Within PW91, PbFe2ZrO6 (R3, No. 146) is found to have a net magnetic moment μ of 0.00 μB per atom.